{"formula": "hydroxylated m-ZrO2(-111), bridging OH coverage 4.5 nm⁻²", "case": "reaction [C2H3O2]* + MoCl5 → Cl* + [C2H3O2]MoCl4* at a full inhibitor layer of acetic acid (bound by AcOH + OH* → C2H3O2* + H2O; 4.5 per nm²), less one molecule per cell,, 1.33 nm² periodic slab model", "xc": "rev-vdW-DF2//r²SCAN+rVV10", "remark": "not checked against measurements; from a constrained structure, not a true saddle; the true top may be higher", "transition-state level, with the zero of energy at the separated reactants [eV]": -0.81}